Computed values

K2PdF6 [Fm-3m] / LDA (VWN) / calculated band gap: 2.09 eV
trigonal LiSbSeTe [P3m1] / PBE0 / calculated band gap: 1.87 eV